Computed values

HSE06-D3//r2SCAN+rVV10 run on TiCl4 on fluorinated monoclinic HfO2(001) with F_br at 7.6 nm⁻², intact molecule, surface coverage 0.95 nm^-2 (remark: not checked against measurements; one of several forms of this termination; the surface is metastable, as it has a lower form) finished: electronic adsorption energy ΔE_ads, exothermic negative = -2.26 eV
r2SCAN-D4//ωB97X-D3(BJ) run on SnCl4⁻ + H2O channel of dissociative attachment to SnCl4(OH2) in the gas phase (remark: not checked against measurements) finished: thermodynamic threshold (T = 0 K) = -2.28 eV
scalar-relativistic r2SCAN run on isolated neutral C–S atom pair, lowest-energy electronic solution found finished: energy of the HOMO with the atoms 0.07 Å apart = -2.95 eV, energy of the HOMO with the atoms 0.1 Å apart = -2.84 eV, energy of the HOMO with the atoms 0.125 Å apart = -2.74 eV, energy of the HOMO with the atoms 0.2 Å apart = -1.81 eV, energy of the HOMO with the atoms 0.25 Å apart = -2.87 eV, energy of the HOMO with the atoms 0.3 Å apart = -3.45 eV
r2SCAN with a full core hole run on amorphous indium zinc oxide with an atomic In:Zn ratio of 1:3, O atom (of a hydroxyl; neighbours Zn at 1.98 Å (which has 4 O), Zn at 2.05 Å (4 O), Zn at 2.21 Å (4 O); H at 0.969 Å; 0.97 Å from the defect) at interstitial H (charge +1; as a hydroxyl; nearest metals Zn at 2.4 Å, Zn at 2.4 Å, Zn at 2.5 Å, Zn at 2.9 Å and Zn at 2.9 Å) (remark: such values missed their lab check; a learned potential made the glass) finished: O K-edge absorption onset shift relative to the same atom without the defect = 1.84 eV, O K-edge absorption centroid shift relative to the same atom without the defect = 0.44 eV